Computed values

| Compound | Case | Theory | Remark | Result |
|---|---|---|---|---|
| gas-phase dissociative ionization e⁻ + Ge(OH)(hfac) → Ge(hfac) + OH⁺ + 2 e⁻ | hfac: hexafluoroacetylacetonato | r2SCAN-D4//ωB97X-D3(BJ) | not checked against measurements | Eth (thermochemical, 0 K) 16.71 eV |
| adsorbed CHCHO on Mo(110) | - | rev-vdW-DF2 | - | adsorbate net charge from Bader charge analysis -1.18 e; ΔΦ_ads at an area of 1.12 nm² per adsorbate -0.21 eV; highest harmonic wavenumber of the adsorbate 3033 cm-1 |
| pristine (100) surface of TiN | acetone adsorbed, 1.16 nm² cell | optB88-vdW//r2SCAN+rVV10 | not checked against measurements | molecular adsorption energy, E(surface + molecule) − E(surface) − E(molecule) -1.15 eV |
| borophosphosilicate glass with three B and two P to 14 Si (modelled as Si28B6P4O75) | reaction P-O + HF → P-F + H-O of one molecule with one P-O bond, at one 1.56 Å bond picked for a low transition state, with the attacked P bonded to 4 O, and the leaving O to 1 P and 1 Si at an angle of 147° to the bond, with the molecule beside it, before it reacts | r2SCAN+rVV10 | the glass is a bond-switching model | leaving-group distance d(P–O_lg) at the attacked P 1.55 Å; distance from the molecule-derived F to the attacked P site 2.95 Å; distance between the F of the molecule and the transferred H 0.99 Å; O···H distance (leaving atom to transferred atom) 2.85 Å |